DFT-r2SCAN gives Ta2VN3 (space group Ima2) a bulk resistivity at room temperature of 15.1 μΩ-cm.
DFT-r2SCAN gives In$_7$As$_4$Sb$_3$ (space group R3m) a volume of 31.3 Å3/atom.